First-principles data

formula	space group	case	method	remark	result
m-hafnium oxide	-	N(O) defect, oxygen site having 4 hafnium neighbours, mean distance 2.20 Å, excess of spin-up over spin-down worth 1 μB at charge 0 and 0 μB at charge -1, charge 0 relaxed to a metastable form	DD-r²SCAN	one charge is never the lowest (negative U); the host also self-traps holes; such barriers missed their lab check, and real ones can be far lower	classical hole capture barrier at charge -1 from the configuration coordinate diagram 0.19 eV; non-radiative hole-capture barrier by Marcus theory, starting from charge state -1 0.10 eV
CuAu-I ordered In0.5Ga0.5As	-	Ga(As) defect, total magnetization (μB): 0 for q = 0, 1 for q = -1	HISS	from an extrapolated curve; such barriers missed their lab check, and real ones can be far lower	classical hole capture barrier at charge -1 from the configuration coordinate diagram 0.37 eV
aluminum nitride (AlN)	-	N(Al) defect, total magnetic moment 1 μB for q = +3 and 0 μB for q = +2, metastable configuration at q = +2	DD-r²SCAN	such barriers missed their lab check, and real ones can be far lower	classical hole capture barrier at charge +2 from the configuration coordinate diagram 0.01 eV; non-radiative hole-capture barrier by Marcus theory, starting from charge state +2 0.01 eV
gallium nitride (GaN)	-	Rh(Ga) defect, total magnetization (μB): 0 for q = +2, 1 for q = +1	HSE06	from an extrapolated curve; such barriers missed their lab check, and real ones can be far lower	classical e⁻ capture barrier (CCD curve crossing, q_initial = +2) 1.12 eV
β-Si3N4	P63/m	Os on Si's site, net spin 1 μB at charge -1 and 0 μB at charge -2, in a metastable form at charge -1	DD-r²SCAN	one charge is never the lowest (negative U); the spin is unsure; from an extrapolated curve; such barriers missed their lab check, and real ones can be far lower	classical hole capture barrier at charge -2 from the configuration coordinate diagram 1.22 eV
beta-gallium oxide	C2/m, monoclinic	C(i) defect, total magnetic moment 0 μB for q = 0 and 1 μB for q = -1, metastable configuration at q = 0	DD-r²SCAN	a lower electronic state was found; one vibration describes it poorly; such barriers missed their lab check, and real ones can be far lower	classical e⁻ capture barrier (CCD curve crossing, q_initial = 0) 1.86 eV
diamond cubic Si	Fd-3m	vacancy of Si next to interstitial Li, net spin 3 μB at charge 0 and 2 μB at charge -1	HSE06	the spin is unsure; the carrier changes its orbital on the way; from an extrapolated curve; such barriers missed their lab check, and real ones can be far lower	classical e⁻ capture barrier (CCD curve crossing, q_initial = 0) 0.09 eV; classical hole capture barrier at charge -1 from the configuration coordinate diagram 0.66 eV
α-quartz silica	P3221, trigonal	Zn(Si) defect, total magnetization (μB): 1 for q = -1, 0 for q = -2	HISS	the carrier changes its orbital on the way; such barriers missed their lab check, and real ones can be far lower	classical e⁻ capture barrier (CCD curve crossing, q_initial = -1) 1.71 eV; Marcus barrier height for electron trapping at the defect with charge -1 2.32 eV; non-radiative hole-capture barrier by Marcus theory, starting from charge state -2 0.99 eV